r2SCAN meta-GGA gives In at the (20-21)[1-210] symmetric tilt grain boundary in hcp Ru (substituting for Ru 2.2 Å from the boundary plane, one solute atom per 0.72 nm²) (remark: this method missed its lab check) an energy change on moving the solute from a substitutional site in bulk Ru to the segregation site of -0.25 eV.